Computed values

HISS + transition-state theory with a kT/h prefactor predicts that an O vacancy near the interface of amorphous SiO2 on amorphous InGaZnO4 (model 2) (0.5 Å into the amorphous InGaZnO4 from interface 2, total charge +2, reaction: H in the O vacancy + H on a nearby anion → the vacancy + H2) (remark: one path at one site in one model; an end point may not be fully relaxed; more than one step, with one saddle converged; the path dips below its end; not checked against measurements) has a log10 of the zero-point-corrected reverse rate per second (at 125 °C) of -19.0 and a log10 of the zero-point-corrected reverse rate per second (at 400 °C) of -5.7.

RPBE + transition-state theory with a kT/h prefactor predicts that V_O near the SiO2/Si0.75Ge0.25(001) interface, Si0.75Ge0.25 strained to Si (0.9 Å into the Si0.75Ge0.25 from interface 1, total charge 0, reaction: Si-Si + H2 → Si-H + H-Si) (remark: one path at one site in one model; not checked against measurements) has a log10 of the zero-point-corrected reverse rate per second (at 125 °C) of -8.3 and a log10 of the zero-point-corrected reverse rate per second (at 400 °C) of 0.6.

HISS + transition-state theory with a kT/h prefactor predicts that Si dangling bond back-bonded to one Ge, one O and one Si near the interface of HfO2/SiO2 on Si0.75Ge0.25(001) pseudomorphically strained to Si (0.6 Å into the Si0.75Ge0.25 from interface 1, the upper (001) face of Si0.75Ge0.25 against SiO2, total charge 0, reaction: Si• + NH3 → Si-NH2 + H) (remark: one path at one site in one model; the bonds that change differ from those named; the released atom ends up bonded, not free; the products have a lower arrangement; not checked against measurements) has a log10 of the zero-point-corrected reverse rate per second (at 125 °C) of 9.3 and a log10 of the zero-point-corrected reverse rate per second (at 400 °C) of 11.0.

HISS + transition-state theory with a kT/h prefactor gives a Si dangling bond (three O back bonds) near the SiO2/Si(001) interface (model 2) (2.6 Å into the amorphous SiO2 from interface 1, total charge +1, reaction: Si-H + H on an anion → bare Si + H2) (remark: one path at one site in one model; the same calculation in HSE06 missed its lab check) a log10 of the zero-point-corrected reverse rate per second (at 125 °C) of 7.9 and a log10 of the zero-point-corrected reverse rate per second (at 400 °C) of 10.2.

r2SCAN+rVV10 + transition-state theory with a kT/h prefactor predicts that an N dangling bond (backed by two Si) near the interface of Si4O5N2 on Si(001) (3.7 Å into the amorphous Si4O5N2 from interface 2, total charge 0, reaction: N• + H2 → N-H + H) (remark: one path at one site in one model; not checked against measurements) has a log10 of the zero-point-corrected reverse rate per second (at 125 °C) of 5.1 and a log10 of the zero-point-corrected reverse rate per second (at 400 °C) of 8.5.

r2SCAN + transition-state theory with a kT/h prefactor gives an O vacancy near the interface of amorphous HfO2 on amorphous InGaZnO4 (0.5 Å into the amorphous InGaZnO4 from interface 2, total charge 0, reaction: the O vacancy + H2 → 2 H on its cations) (remark: one path at one site in one model; the H2 is bound to the site; not checked against measurements) a log10 of the zero-point-corrected reverse rate per second (at 125 °C) of 5.0 and a log10 of the zero-point-corrected reverse rate per second (at 400 °C) of 8.5.

r2SCAN + transition-state theory with a kT/h prefactor predicts that a silicon dangling bond with three carbon back bonds near the interface between SiO2 and the polar surfaces of 4H-SiC (0.8 Å into the 4H-SiC from interface 1, the Si face, (0001), of 4H-SiC against SiO2, total charge 0, reaction: Si• + HCl → Si-Cl + H) (remark: one path at one site in one model; the released atom ends up bonded, not free; not checked against measurements) has a log10 of the zero-point-corrected reverse rate per second (at 125 °C) of -15.7 and a log10 of the zero-point-corrected reverse rate per second (at 400 °C) of -3.8.

HISS + transition-state theory with a kT/h prefactor gives missing O atom near the interface of amorphous HfO2 with amorphous InGa3Zn2O8 (6.3 Å into the amorphous InGa3Zn2O8 from interface 1, total charge +1, reaction: H in the O vacancy → the vacancy + H on a nearby anion) (remark: one path at one site in one model; the products have a lower arrangement; not checked against measurements) a log10 of the zero-point-corrected reverse rate per second (at 125 °C) of -0.9 and a log10 of the zero-point-corrected reverse rate per second (at 400 °C) of 5.0.